Task: estimate the r2SCAN meta-GGA result for a (310)-oriented surface of Cs3ZnCl5 (I4/mcm).
Answer: surface energy per unit area 0.2 J/m²

Q: What does r2SCAN meta-GGA give for Au6AlS2 (P2_1/m) (remark: the magnetic order is undecided)?
A: The magnetic moment per atom is 0.0 μB/atom.

Q: What does r2SCAN meta-GGA give for a (11-2)-oriented surface of La2ScGaO6 (P2_1/c) (remark: perhaps lowered by a distortion)?
A: The surface energy per unit area is 1.2 J/m².

Task: estimate the r²SCAN, against HSE06's band edges result for Mg_{i} in Ca3Al2Ge3O12 garnet.
Answer: defect donor level below the conduction band edge 1.88 eV and energy separation between the deepest defect level and the nearest band edge 1.88 eV

Task: estimate the r²SCAN+U+rVV10 result for LiCuO2 (P21/m).
Answer: ρ_calc 4.63 g/cm^3 and formation energy ΔE_cp relative to the most competing phases 29 meV/atom

Task: estimate the r2SCAN meta-GGA result for Zr7As8 (Fm-3m).
Answer: ρ_calc 6.42 g/cm^3, formation energy ΔE_cp relative to the most competing phases 29 meV/atom, energy of cohesion 5.41 eV per atom and N(E_F) 0.43 per eV per atom

Q: What does r²SCAN+rVV10 give for a (211)-oriented surface of Pb2La2O7 (Fd-3m) (remark: a learned potential puts a cut that couldn't be used 0.16 J/m² lower)?
A: The ionisation potential from a semi-local functional is 5.59 eV and the electron affinity (semilocal DFT) is 4.14 eV.

Task: estimate the r²SCAN+U+rVV10 result for Cu(HSO4)2 (P2_1/c) (remark: the magnetic order is undecided).
Answer: largest atomic magnetic moment 0.78 μB, μ_0M_s 0.08 T and magnetic energy difference ΔE = E_other − E_FM (lowest-energy other order) 0.5 meV per magnetic atom

Q: What does HSE06 hybrid DFT give for alpha-quartz-type GaAsO4?
A: The calculated direct band gap is 5.49 eV and the calculated band-gap energy (incl. SOC) is 5.40 eV.

Task: estimate the a hydrogen-like model (on r²SCAN+rVV10's band mass) result for interstitial H in Ca3Cd2O5 (Immm) (remark: a hydrogen-like estimate).
Answer: deepest defect level from the nearest band edge (DD-RSH-CAM) 0.02 eV and DD-RSH-CAM donor level of H_i below the conduction band minimum 0.02 eV

Q: What does r²SCAN+U give for LuCoO3 (P63cm)?
A: The G-modulus is 70 GPa and the tensile modulus is 186 GPa.

Q: What does r2SCAN meta-GGA give for K2Ir8BeAl5Ge2 (I4/mmm)?
A: The magnetic moment per atom is 0.0 μB/atom.

Task: estimate the r2SCAN meta-GGA result for LaF3 (Pnma).
Answer: formation enthalpy -4.5 eV per atom
In experiments on LaF3 (P-3c1), the formation enthalpy is -1700 kJ/mol.

Q: What does r2SCAN meta-GGA give for CaPt5 (P6/mmm)?
A: The cell volume per atom is 18 Å^3/atom.

Task: estimate the r2SCAN meta-GGA result for V_{Sr}^0 in Sr15GeO16 (R3m).
Answer: change in total cell magnetization due to one vacancy 0.00 μB

Q: What does HSE06 hybrid DFT give for Zn2PH2F3 (Pmmn)?
A: The formation enthalpy is -1.5 eV per atom.

Task: estimate the r2SCAN meta-GGA result for Pt3Ga2Si4 (P4/mbm).
Answer: magnetic moment per atom 0.0 μB/atom

Task: estimate the r2SCAN meta-GGA result for the (110) surface of TiReSi4 (P4/mmm).
Answer: surface energy per unit area 1.8 J/m²

Task: estimate the HSE06 hybrid DFT result for thortveitite-type Mg2As2O7.
Answer: calculated direct band gap 5.58 eV, ρ_calc 3.96 g/cm^3 and formation energy ΔE_cp relative to the most competing phases -4 meV/atom
In the lab, it shows a density of 4.004 g/cm³ (thortveitite type, X-ray density).

Task: estimate the r2SCAN meta-GGA result for SrTh13RuS13 (P4/mmm).
Answer: G-modulus 40 GPa and tensile modulus 107 GPa

Task: estimate the r2SCAN meta-GGA result for Ce3CmO8 (Pm-3m).
Answer: formation enthalpy -3.5 eV per atom

Task: estimate the HSE06 hybrid DFT result for BaSr3Be4F16 (Pm).
Answer: calculated E_g 9.8 eV

Q: What does r²SCAN+U give for Li3Mg12FeO16 (Im-3m)?
A: The cell volume per atom is 9 Å^3/atom.

Task: estimate the r2SCAN meta-GGA result for CuAu2Zn2Ga (P-3m1).
Answer: cell volume per atom 15 Å^3/atom